hydrogenated amorphous SiCN with 39 atomic percent hydrogen (simulated as Si$_{36}$N$_{22}$C$_{28}$H$_{54}$), reaction Si-C + HBr → Si-Br + H-C of one molecule with one Si-C bond, pre-reactive complex, single site picked for low TS energy, d(Si–C) = 1.92 Å, attacked Si coordination 2 N + 2 C, leaving C coordination 1 H + 3 Si, angles to the bond at C = 93°, 102°, 146° | r2SCAN+rVV10 (remark: the glass is a bond-switching model) | Bader charge of the attacked Si 2.87 e | Bader charge of the leaving C -2.10 e | Bader charge of the molecule's Br -0.27 e | Bader charge of the transferred H 0.21 e
SiO$_2$ glass with six Si atoms per OH group (represented by Si$_{36}$O$_{75}$H$_6$), reaction Si-O + H2O → Si-OH + H-O of one molecule with one Si-O bond, one typical site, d(Si–O) = 1.62 Å, ∠Si–O–Si = 142°, attacked Si coordination 4 O, leaving O coordination 2 Si, molecule not yet present | r2SCAN+rVV10 (remark: the glass is a bond-switching model) | Bader charge of the attacked Si 3.25 e | Bader charge of the leaving O -1.64 e
FSG dielectric (SiOF) with [F] = 7 at.% (Si$_{36}$F$_8$O$_{68}$), reaction Si-F + HF → Si-F + HF of one molecule with one Si-F bond, at one 1.58 Å bond picked for a low transition state, with the attacked Si bonded to F at 1.58, O at 1.60, O at 1.61 and O at 1.61 Å, and the leaving F to Si at 1.58 Å, the 2nd of 2 such, with the molecule beside it, before it reacts | r2SCAN+rVV10 (remark: the glass is a bond-switching model) | Bader charge of the attacked Si 3.28 e | Bader charge of the leaving F -0.85 e | Bader charge of the molecule's F -0.78 e | Bader charge of the transferred H 0.76 e
amorphous SiBCN with 8 at.% H (Si$_{28}$B$_{24}$N$_{54}$C$_8$H$_{10}$ model), reaction Si-C + H2O → Si-OH + H-C of one molecule with one Si-C bond, pre-reactive complex, single site picked for low TS energy, d(Si–C) = 1.93 Å, attacked Si coordination 3 N + 1 C, leaving C coordination 2 B + 2 Si, angles to the bond at C = 95°, 112°, 129° | r2SCAN+rVV10 (remark: the glass is a bond-switching model) | Bader charge of the attacked Si 2.96 e | Bader charge of the leaving C -2.48 e | Bader charge of the molecule's O -1.36 e | Bader charge of the transferred H 0.62 e
SiO$_2$ in the amorphous state, reaction Si-O + NH3 → Si-NH2 + H-O of one molecule with one Si-O bond, at one 1.65 Å bond picked for a low transition state and for a low product, with the attacked Si bonded to 4 O, and the leaving O to 2 Si at an angle of 157° to the bond, in the product | r2SCAN+rVV10 (remark: a learned potential made the glass) | Bader charge of the attacked Si 3.23 e | Bader charge of the leaving O -1.51 e | Bader charge of the molecule's N -1.62 e | Bader charge of the transferred H 0.66 e
hydrogenated amorphous silicon carbide (a-SiC:H, 42 at.% H, Si$_{40}$C$_{44}$H$_{60}$ cell), reaction Si-Si + HF → Si-F + H-Si of one molecule with one Si-Si bond, at one 2.47 Å bond picked for a low transition state, with the attacked Si bonded to 3 C and 1 Si, and the leaving Si to 3 C and 1 Si at angles of 101°, 110° and 119° to the bond, in the product | r2SCAN+rVV10 (remark: the glass is a bond-switching model) | Bader charge of the attacked Si 2.86 e | Bader charge of the leaving Si 2.70 e | Bader charge of the molecule's F -0.88 e | Bader charge of the transferred H -0.67 e
Si$_3$N$_4$ in the amorphous state, reaction Si-N + NH3 → Si-NH2 + H-N of one molecule with one Si-N bond, for one 1.84 Å Si–N linkage taken as typical, its attacked Si starting with 4 bonds to N and its outgoing N with 3 to Si at 102° and 118° to the linkage, once the molecule has reacted | r2SCAN+rVV10 (remark: a learned potential made the glass; other bonds change too) | Bader charge of the attacked Si 3.10 e | Bader charge of the leaving N -1.89 e | Bader charge of the molecule's N -1.70 e | Bader charge of the transferred H 0.37 e
hydrogenated amorphous silicon carbonitride (SiCN:H) with 21% H (modelled as Si46N32C26H28), reaction Si-H + NH3 → Si-NH2 + H2 of one molecule with one Si-H bond, at one 1.49 Å bond picked as typical, with the attacked Si bonded to 1 H, 1 N and 2 C, and the leaving H to 1 Si, with the molecule beside it, before it reacts | r2SCAN+rVV10 (remark: the glass is a bond-switching model; other bonds change too) | Bader charge of the attacked Si 2.84 e | Bader charge of the leaving H -0.69 e | Bader charge of the molecule's N -1.26 e | Bader charge of the transferred H 0.40 e
amorphous SiOCN with 11 at.% H (Si$_{40}$O$_{40}$N$_{18}$C$_{10}$H$_{14}$ model), reaction Si-N + H2 → Si-H + H-N of one molecule with one Si-N bond, at one 1.71 Å bond picked as typical, with the attacked Si bonded to 1 O and 3 N, and the leaving N to 3 Si at angles of 117° and 135° to the bond, with the molecule beside it, before it reacts | r2SCAN+rVV10 (remark: the glass is a bond-switching model) | Bader charge of the attacked Si 3.13 e | Bader charge of the leaving N -2.33 e | Bader charge of the molecule's attacking H 0.06 e | Bader charge of the transferred H -0.09 e
organosilicate glass (SiCOH) with CH3/Si = 2/3 (Si$_{27}$C$_{18}$O$_{45}$H$_{54}$ model), reaction Si-O + HBr → Si-Br + H-O of one molecule with one Si-O bond, initial state with the molecule next to one representative site: d(Si–O) = 1.61 Å, ∠Si–O–Si = 145°, attacked Si neighbors 4 O, leaving O neighbors 2 Si | r2SCAN+rVV10 (remark: the glass is a bond-switching model) | Bader charge of the attacked Si 3.28 e | Bader charge of the leaving O -1.64 e | Bader charge of the molecule's Br -0.26 e | Bader charge of the transferred H 0.24 e
amorphous MgSiO3, reaction Si-O + H2O → Si-OH + H-O of one molecule with one Si-O bond, at one 1.62 Å bond picked as typical, with the attacked Si bonded to 4 O, and the leaving O to 2 Si at an angle of 122° to the bond, with the molecule beside it, before it reacts | r2SCAN+rVV10 (remark: a learned potential made the glass; other bonds change too) | Bader charge of the attacked Si 3.22 e | Bader charge of the leaving O -1.64 e | Bader charge of the molecule's O -1.32 e | Bader charge of the transferred H 0.65 e
Si$_4$O$_5$N$_2$ in the amorphous state, reaction Si-N + H2O → Si-OH + H-N of one molecule with one Si-N bond, at one 1.75 Å bond picked for a low transition state, with the attacked Si bonded to 2 O and 2 N, and the leaving N to 3 Si at angles of 115° and 129° to the bond, with the molecule beside it, before it reacts | r2SCAN+rVV10 (remark: a learned potential made the glass) | Bader charge of the attacked Si 3.19 e | Bader charge of the leaving N -2.30 e | Bader charge of the molecule's O -1.32 e | Bader charge of the transferred H 0.65 e
organosilicate glass (SiCOH) with 25% of the bridging O atoms replaced by CH$_2$ (Si$_{32}$C$_{16}$O$_{48}$H$_{32}$ supercell), reaction Si-C + NH3 → Si-NH2 + H-C of one molecule with one Si-C bond, one representative 1.87 Å Si–C bond, first shell of attacked Si: 2 O + 2 C, of leaving C: 2 H + 2 Si at 108°, 108° and 120° from the bond, values for the reacted structure | r2SCAN+rVV10 (remark: the glass is a bond-switching model) | Bader charge of the attacked Si 3.14 e | Bader charge of the leaving C -0.74 e | Bader charge of the molecule's N -1.62 e | Bader charge of the transferred H 0.05 e
amorphous Si2N2O, reaction Si-N + HBr → Si-Br + H-N of one molecule with one Si-N bond, at one 1.87 Å bond picked for a low product, with the attacked Si bonded to 1 O and 3 N, and the leaving N to 3 Si at angles of 89° and 153° to the bond, before the molecule comes | r2SCAN+rVV10 (remark: a learned potential made the glass) | Bader charge of the attacked Si 3.10 e | Bader charge of the leaving N -2.27 e
hydrogenated amorphous silicon, with 10% H (modelled as H12Si108), reaction Si-H + H2O → Si-OH + H2 of one molecule with one Si-H bond, at one 1.5 Å bond picked for a low product, with the attacked Si bonded to 1 H and 3 Si, and the leaving H to 1 Si, before the molecule comes | r2SCAN+rVV10 (remark: a learned potential made the glass) | Bader charge of the attacked Si 0.71 e | Bader charge of the leaving H -0.63 e
low-k organosilicate glass (SiCOH) with a 1:3 CH3:Si ratio (Si$_{30}$C$_{10}$O$_{55}$H$_{30}$ supercell), reaction Si-O + H2 → Si-H + H-O of one molecule with one Si-O bond, one typical site, d(Si–O) = 1.61 Å, ∠Si–O–Si = 142°, attacked Si coordination 4 O, leaving O coordination 2 Si, molecule not yet present | r2SCAN+rVV10 (remark: the glass is a bond-switching model) | Bader charge of the attacked Si 3.27 e | Bader charge of the leaving O -1.64 e